First-principles data

We ran PBEsol ΔSCF on r2SCAN+rVV10 geometries on a Pt atom (in a molecule with no bond to the surface; bonded to 8 C) of intact adsorbed Pt(MeCp)Me3 on amorphous Al2O3 surface at a coverage of 7.2 OH per nm² (adsorbate coverage of 0.90 per nm²) (remark: not checked against measurements; one small patch, and a learned potential made the glass; the surface is metastable, as it has a lower form; less sure for a transition metal in a compound) and found that its core-level Pt 4f7/2 binding-energy shift (relative to Pt bonded to 8 C in gaseous Pt(MeCp)Me3) is -0.66 eV.